First-principles data

HSE06 run on Cu2Cd Laves phase in P6_3/mmc, #194 (remark: not checked against measurements) finished: total Fermi surface area, summed over both spins = 32.8 Å⁻², vF (Fermi-surface average) = 11.7 ×10⁵ m/s, N(EF) = 0.281 states/(eV atom)